Computed values

zinc-blende ZnS, Cl–vacancy complex ($\mathrm{Cl_{S}}$–$\mathrm{V_{S}}$); r2SCAN meta-GGA (remark: the host may rearrange around Cl_S–v_S(0)); transition level above valence band (+1/0) 1.99 eV
sodium tetrasulfide in No. 122, substitutional F on the S site ($\mathrm{F_{S}}$), 16e site at (0.03, 0.25, 0.3), most favorable growth conditions for the defect; r²SCAN with HSE06 band edges (remark: further charges may be stable); formation energy with Fermi level in mid gap 0.88 eV
TiAl$_4$O$_8$ in No. 12, substitutional vanadium on the Ti site; HSE06 hybrid DFT; transition level above valence band (+1/0) 1.40 eV; transition level below conduction band (+1/0) 2.77 eV; transition level above valence band (0/-1) 2.93 eV; transition level below conduction band (0/-1) 1.24 eV
CsSmC$_2$O$_6$ in No. 15, substitutional Cl on the O site ($\mathrm{Cl_{O}}$), 8f lattice site located at 0.09, 0.38, 0.1; r²SCAN with HSE06 band edges; unpaired electrons (charge +1) 0.00; unpaired electrons (charge 0) 1; unpaired electrons (charge -1) 0.00
fluorite-type cobalt disilicide in No. 225, diffusion of the $\mathrm{Ag_{Co}}$-$\mathrm{V_{Co}}$ complex; r2SCAN meta-GGA; migration barrier (in all three dimensions) 2.44 eV; top of the highest hop in which the guest moves 2.15 eV
Ag$_{0.233}$Cu$_{0.767}$AlO$_2$ in No. 166, substitutionally disordered alloy; HSE06 hybrid DFT; theoretical band gap with spin-orbit coupling 3.23 eV
CoK$_6$Se$_4$ in No. 186, (10$\bar{1}$0) surface plane, K termination above 2 K; r²SCAN+rVV10; outer atoms move out from slab middle (K) -0.24 Å
C$_4$H$_8$K$_2$N$_4$NiO$_{10}$ in No. 14, (11$\bar{1}$) surface plane, K (out of KHO) termination above O (out of CHON), a half layer of C$_2$O$_2$, H$_2$O$_2$, ON, KHO, C, CHN (out of CHON), HO (out of KHO) and HO; r²SCAN+U+rVV10; surface energy 0.37 J/m2
VAu4 in I4/m, (121) surface, ending in VAu4 over VAu4; r2SCAN meta-GGA; surface energy 1.08 J/m2
C$_7$H$_7$LaN$_2$O$_8$ in No. 2, (01$\bar{1}$) surface plane, O termination above H (out of HN), CH, O (out of HO), a half layer of C, CO, H (out of HO), N (out of HN), N and C, from the bulk band edges; HSE06 hybrid DFT; electron affinity 4.18 eV
Al$_2$GaCo$_5$B$_2$ in No. 127, neutral vacancy on the B sublattice ($\mathrm{V_{B}}$), B-rich conditions; r2SCAN meta-GGA; formation energy 1.51 eV
PuPbCsS$_3$ in No. 11; r²SCAN+rVV10; nearest neighbours (Pb–S) 2.70 Å; nearest neighbours (Pu–S) 2.79 Å; nearest neighbours (Cs–S) 3.34 Å
SrAl4O7 in C2/c, interstitial O; r²SCAN with HSE06 band edges (remark: further charges may be stable); transition level above valence band (0/-1) 2.26 eV; transition level below conduction band (0/-1) 3.29 eV; transition level above valence band (-1/-2) 2.75 eV; transition level below conduction band (-1/-2) 2.79 eV
Mg2In2SeS4 in P-3m1; r²SCAN+rVV10; exfoliation energy 16.3 meV/Å²; exfoliation energy 24 meV/atom; layer ionisation energy 5.37 eV; layer electron affinity 4.20 eV; layer thickness between outermost nuclei 12.74 Å
rutile titanium dioxide, migration of the O vacancy, charge state +2; RPA+ on r²SCAN's orbitals (remark: not checked against measurements); migration barrier (one hop, over the shortest distance, 2.54 Å) 0.84 eV
hexagonal Li3P in P63/mmc, Si on P's site; r²SCAN with HSE06 band edges; zero phonon line (hole capture at charge -1) 0.82 eV; relaxation energy (hole capture at charge -1) 0.23 eV; mean phonon energy (hole capture at charge -1) 46 meV; lower bound on the Huang Rhys factor (hole capture at charge -1) 5.1; classical barrier to nonradiative capture (hole capture at charge -1) 0.37 eV; emission peak if radiative (hole capture at charge -1) 0.59 eV
Zn$_4$Ca$_5$ in No. 12, (001) surface plane, Ca termination above CaZn and, on the other side, CaZn termination above CaZn, CaZn and CaZn; r2SCAN meta-GGA; mean surface energy 0.63 J/m²; mean tensile surface stress averaged over directions 0.9 N/m
Al$_2$NiSc in No. 63, neutral vacancy on the Ni sublattice ($\mathrm{V_{Ni}}$), Ni-rich conditions; r2SCAN meta-GGA; formation energy 2.30 eV
corundum-type indium sesquioxide, Pr substituting for In; r²SCAN with HSE06 band edges (remark: 4f levels left out); transition level above valence band (+1/0) 0.52 eV; transition level below conduction band (+1/0) 2.22 eV
GaCdON in No. 29, substitutional Co on the Ga site ($\mathrm{Co_{Ga}}$), in equilibrium with the host's decomposition products; r²SCAN with HSE06 band edges; formation energy with Fermi level in mid gap 1.12 eV
SiC, Fe migration by the interstitial mechanism, 3C, charge 0, unpaired electrons: 2; r2SCAN meta-GGA (remark: this method missed its lab check); migration barrier (in all three dimensions) 2.86 eV
ordered Hf$_{0.5}$Zr$_{0.5}$O$_2$ in No. 7, Ga–Ta complex ($\mathrm{Ga_{Hf}}$–$\mathrm{Ta_{Hf}}$), compositionally ordered alloy; r2SCAN meta-GGA; binding energy (positive if they attract) (Ga_Hf(0) + Ta_Hf(+1) → Ga_Hf–Ta_Hf(+1)) 0.23 eV; binding energy (positive if they attract) (Ga_Hf(-1) + Ta_Hf(+1) → Ga_Hf–Ta_Hf(0)) 0.35 eV; binding energy (positive if they attract) (Ga_Hf(-1) + Ta_Hf(0) → Ga_Hf–Ta_Hf(-1)) 0.08 eV; binding energy (positive if they attract) (Ga_Hf(-1) + Ta_Hf(-1) → Ga_Hf–Ta_Hf(-2)) 0.07 eV
Pd$_4$NiSc$_5$ in No. 123, (100) surface plane, 5 Sc termination above NiPd$_4$; r2SCAN meta-GGA; work function 3.57 eV
ordered MgSn$_{0.5}$Ge$_{0.5}$P$_2$ in No. 82, substitutional vanadium on the Sn site, at the defect's most favorable μ limit; r²SCAN with HSE06 band edges; formation energy with Fermi level at valence band top (charge +1) 1.32 eV; formation energy with Fermi level at valence band top (charge 0) 1.69 eV; formation energy with Fermi level at valence band top (charge -1) 2.83 eV; formation energy with Fermi level at valence band top (charge -2) 5.26 eV; formation energy with Fermi level at valence band top (charge -3) 8.21 eV